Within HSE06, AuScSe2 in P-3m1, no. 164 is found to have a volume per atom of 22 Å³ per atom.
Within SOGGA, CaFr2H4 in I4/mmm, no. 139 is found to have a total (electronic + ionic) dielectric constant of 10.
K2LiScI3Br3 in Cm was studied in r2SCAN+D3(BJ)-ATM (remark: doubtful), where its direction-averaged hole mass m_h (harmonic mean) equals 1.324 m0.
Within PBEsol, MgLaNi4 in F-43m is found to have an enthalpy of formation of -0.3 eV/atom.